DFT results

Formula  Space group  System  Theory  Result
monoclinic potassium iron selenide (KFeSe2)  C2/c  -  DFT (r2SCAN)  net magnetization 0.00 Bohr magnetons per atom
MgSi3  P21/c  -  DFT (r2SCAN)  theoretical density 2.20 g/cm³; energy relative to competing phases 77 meV atom⁻¹; E_coh 3.93 eV atom⁻¹
tetragonal vanadium oxide (V3O4)  I4_1md  transition: Néel  HSE06 fit to orders  mean-field Néel temperature T_N from HSE06 energy mapping 765 K; paramagnetic Curie temperature θ_p by energy-mapping analysis with HSE06 -153 K; spin-wave bandwidth (HSE06, total-energy mapping) 221 meV; HSE06 magnon velocity v_m by the energy-mapping method 9.4 km s⁻¹
trigonal Na2BaMn(PO4)2  P-3m1  -  r²SCAN+U  net magnetization 0.00 Bohr magnetons per atom